Compound, Case, Method, Remark, Reaction energy of the ligand's uptake [eV]
(010) YF3, "reaction Y(CH3)* + F* + Al(CH3)3(g) → Y(CH3)2* + AlF(CH3)2(g) at a top Y atom (originally bonded to 8 F), 1.66 nm² cell", HSE06-D3(BJ)//r2SCAN+rVV10, not checked against measurements, 0.82
Ru(0001) + adatom, "reaction Ru(acac)2* + Hacac(g) → Ru(acac)3* + 0.5 H2(g) at the added Ru atom (originally bonded to 3 Ru), 1.57 nm² cell", r2SCAN+rVV10, not checked against measurements; crowded by its periodic images; its electronic state is in doubt, -1.27
(100) HfF4 with one additional HfF4 unit, "reaction Hf* + F* + Sn(acac)2(g) → Hf(acac)* + SnF(acac)(g) at the added Hf atom (originally bonded to 6 F), 1.52 nm² cell", HSE06-D3(BJ)//r2SCAN+rVV10, not checked against measurements, -1.35
(100) HfF4, "reaction Hf(HCOO)3* + F* + HCOOH(g) → Hf(HCOO)4* + HF(g) at a top Hf atom (originally bonded to 6 F), 1.52 nm² cell", r2SCAN+rVV10, not checked against measurements; a state may be metastable, 0.64
(001) SnF4, "reaction Sn* + F* + Hacac(g) → Sn(acac)* + HF(g) at a top Sn atom (originally bonded to 6 F), 1.65 nm² cell", r2SCAN+rVV10, not checked against measurements, -0.60
bare α-Al2O3(0001), "reaction AlCl3(py)* + pyridine(g) → AlCl3(py)2* (py = pyridine) at a top Al atom (originally bonded to 3 O), 1.37 nm² cell", HSE06-D3(BJ)//r2SCAN+rVV10, not checked against measurements; a state may be metastable; crowded by its periodic images, -1.13
(10-14) NiCl2, "reaction Ni(NMe2)* + Cl* + HNMe2(g) → Ni(NMe2)2* + HCl(g) at a top Ni atom (originally bonded to 5 Cl), 1.44 nm² cell", RPBE//r2SCAN+rVV10, not checked against measurements; its electronic state is in doubt, 1.27
Co(0001) + adatom, "reaction Co(tfac)* + Htfac(g) → Co(tfac)2* + 0.5 H2(g) (tfac = trifluoroacetylacetonate) at the added Co atom (originally bonded to 3 Co), 1.31 nm² cell", RPBE//r2SCAN+rVV10, not checked against measurements; crowded by its periodic images, 0.42